First-principles data

C2H8ClN5O (space group P-1)
functional: HSE06+BSE
E_b^exc of the direct-exciton ground state: 1.727 eV
energy of the lowest optically active exciton: 4.233 eV
n(589 nm) with excitonic effects: 1.755

NbTa7 (space group C2/m)
functional: DFT-PBEsol
DOS within ~0.2 eV of E_F: 1.327 states/eV per atom

Ag2GeS3 (space group Cmc21), +2.4% biaxial strain in the (100) plane, other dimensions held
functional: hybrid DFT (HSE06)
mean nearest-neighbour distance: 2.335 angstrom
min. Ge–1NN distance: 2.183 angstrom
maximum first-shell bond length around germanium: 2.380 angstrom

lithium hexafluorostannate (Li2SnF6) (space group P321), under biaxial strain of +2% in the (10-10) plane, other dimensions fixed
functional: DFT (r2SCAN)
strain energy: 2.670 meV atom⁻¹
mean in-plane normal stress in the tension-positive convention: 1.762 GPa

Ca3ScPt4 (space group P4/mmm)
functional: DFT-PBEsol
remark: doubtful
DOS within ~0.2 eV of E_F: 0.483 states/eV per atom

SrRb2F2I2 (space group I4/mmm)
functional: PBEsol+D3
ΔH_f: -2.80 eV/atom

Pd4Cd3Ag2 (space group Immm)
functional: DFT (r2SCAN)
average volume per atom: 16.9 Å³ per atom

Ge2Si5C (space group P3m1)
functional: DFT (r2SCAN)
average volume per atom: 18.1 Å³ per atom

SnFe7 (space group I4/mmm), under uniaxial strain of -3% in the [001] direction
functional: DFT-PBEsol
DOS within ~0.2 eV of E_F: 0.925 states/eV per atom
spin polarization near the Fermi level: -15.74 %
largest local magnetic moment (spin contribution): 2.442 μB
magnetocrystalline anisotropy energy (positive for an easy axis): 0.040 meV atom⁻¹
MAE density (easy axis if positive): 0.530 MJ/m³
m_L (most magnetic element): 0.056 μB

InGa2PAs2 (space group P3m1), (0001) plane strained biaxially by +3%
functional: DFT (r2SCAN)
strain energy: 19.03 meV atom⁻¹
mean in-plane normal stress in the tension-positive convention: 4.137 GPa

Pd4Te3SeBr8 (space group Cm)
functional: MACE-MPA-0+D3(BJ) (machine-learned potential)
ΔH_f: -0.52 eV/atom

TiGeO4 (space group I-4)
functional: MACE-MPA-0 (machine-learned potential)
average volume per atom: 20.7 Å³ per atom

Cr6C5 (space group C2/m)
functional: DFT (r2SCAN)
DOS within ~0.4 eV of E_F: 0.949 states/eV per atom
G_Hill: 135.5 GPa
Young's modulus (Voigt–Reuss–Hill average): 337.2 GPa
VRH Poisson's ratio: 0.244
longitudinal wave velocity of the polycrystalline aggregate: 8.085 km s⁻¹
v_t (polycrystal): 4.703 km s⁻¹

Mn2Cd2SeTe3 (space group P3m1)
functional: DFT (r2SCAN)
average volume per atom: 32.0 Å³ per atom

C32H26P2O4 (space group P-1)
functional: HSE06+D3(BJ)
bulk modulus B: 11 GPa

Mo2Cr3C2 (space group C2/m)
functional: DFT (r2SCAN)
average volume per atom: 10.4 Å³ per atom